{"compound": "LaNi2SbP", "space_group": "P4/nmm", "method": "r²SCAN", "real relative permittivity (n² − k²) at 633 nm": 1.6, "imaginary part of the relative permittivity at 633 nm": 16}
{"compound": "CaNiSb", "space_group": "I4_1md", "method": "r²SCAN", "real relative permittivity (n² − k²) at 633 nm": -4.9, "imaginary part of the relative permittivity at 633 nm": 8.6}
{"compound": "NiPd2Ag", "space_group": "P4/mmm", "method": "r²SCAN", "real relative permittivity (n² − k²) at 633 nm": -12, "imaginary part of the relative permittivity at 633 nm": 19}
{"compound": "Ca2Rh3IrGe4", "space_group": "P-4m2", "method": "r²SCAN", "real relative permittivity (n² − k²) at 633 nm": 1.5, "imaginary part of the relative permittivity at 633 nm": 16}